interstitial H near the interface of a-SiO$_2$ on a-InGaZnO$_4$ (interface model 2) (depth of 0.6 Å in amorphous InGaZnO$_4$ from interface 1, 1 O neighbor(s) in charge state +1, 1 In and 1 Zn neighbor(s) in charge state -1) was studied in HSE (remark: one site in one model; one charge is only metastable; the glass itself may hold the carrier; includes a wider rearrangement of the stack; this method missed its lab check), where its +1/-1 trap level above the valence band edge of amorphous InGaZnO$_4$ equals 3.25 eV, its E$_{CBM}$(a-InGaZnO$_4$) − ε(+1/-1) equals -0.62 eV, its +1/-1 trap level above the valence band edge of amorphous SiO$_2$ equals 4.71 eV and its E$_{CBM}$(a-SiO$_2$) − ε(+1/-1) equals 2.76 eV.

an O vacancy near the interface of amorphous Al2O3 on amorphous InGaZnO4 (0.4 Å into the amorphous Al2O3 from interface 2) was studied in TASK (remark: one site in one model; one charge is only metastable; includes a wider rearrangement of the stack; an unsure charge correction; a lower structure may be missing; the same calculation in HSE06 missed its lab check), where its +2/+1 trap level above the valence band edge of amorphous InGaZnO$_4$ equals 3.34 eV and its +2/0 trap level above the valence band edge of amorphous InGaZnO$_4$ equals 2.58 eV.